r2SCAN gives Si at the Σ9 (114)[1-10] symmetric tilt grain boundary in fcc Cu (substituting for Cu on the boundary plane, one solute atom per 1.08 nm²) (remark: this method missed its lab check) a solute binding energy relative to a substitutional site in bulk Cu, negative if bound of -0.12 eV.